r²SCAN gives (111) cleavage with Nb replacing Ir atoms at the fracture plane in iridium in Fm-3m, No. 225 (niobium sheet concentration 3.91/nm², equivalent to 1 in every 4 primitive planar cells, neutral supercell, to be split at an interlayer distance of 2.22 Å, Nb in the still intact crystal) a net Bader charge of niobium of 1.62 e, a d_min(Nb-Ir) of 2.718 Å and a sheet-normal dilatation of 0.08 Å.